DFT results

[phonons at Γ and the response to a field (r²SCAN)] BaV2O6 (Pbcn): static dielectric constant εs (AMSET input) = 21.3, effective polar-optical-phonon (POP) energy = 54 meV
[phonons at Γ and the response to a field (r²SCAN+rVV10)] chalcopyrite CuAlS2, temperature: 600, carriers: electrons, doping: 19: static dielectric constant εs (AMSET input) = 7.9, effective polar-optical-phonon (POP) energy = 54 meV
[phonons at Γ and the response to a field (r²SCAN)] stannite-type Cu2ZnSiS4: static dielectric constant εs (AMSET input) = 9.1, effective polar-optical-phonon (POP) energy = 37 meV
[phonons at Γ and the response to a field (r²SCAN)] cubic HfW2O8: static dielectric constant εs (AMSET input) = 10.3, effective polar-optical-phonon (POP) energy = 46 meV
[phonons at Γ and the response to a field (r²SCAN+rVV10)] SrSn2O3 (P21/c), temperature: 600, bands: hse06, carriers: holes, doping: 19: static dielectric constant εs (AMSET input) = 10.7, effective polar-optical-phonon (POP) energy = 55 meV
[phonons at Γ and the response to a field (r²SCAN+rVV10)] AgInSnSe4 (I-4): static dielectric constant εs (AMSET input) = 10.9, effective polar-optical-phonon (POP) energy = 21 meV
[phonons at Γ and the response to a field (r²SCAN+rVV10)] Ba3Sn2P4 (P21/c): static dielectric constant εs (AMSET input) = 17.4, effective polar-optical-phonon (POP) energy = 27 meV
[phonons at Γ and the response to a field (r²SCAN)] chalcopyrite BeSnAs2: static dielectric constant εs (AMSET input) = 13.3, effective polar-optical-phonon (POP) energy = 29 meV
[phonons at Γ and the response to a field (r²SCAN+rVV10)] ordered CuIn0.5Ga0.5Te2 (I-4), temperature: 600, bands: hse06, carriers: holes, doping: 19: static dielectric constant εs (AMSET input) = 13.6, effective polar-optical-phonon (POP) energy = 21 meV
[phonons at Γ and the response to a field (r²SCAN)] AgGaTe2 (I-42d): static dielectric constant εs (AMSET input) = 12.3, effective polar-optical-phonon (POP) energy = 22 meV
[phonons at Γ and the response to a field (r²SCAN+rVV10)] CaZn2Te3 (Cc): static dielectric constant εs (AMSET input) = 9.4, effective polar-optical-phonon (POP) energy = 24 meV
[phonons at Γ and the response to a field (r²SCAN)] La3InO6 (Cmc21): static dielectric constant εs (AMSET input) = 17.7, effective polar-optical-phonon (POP) energy = 59 meV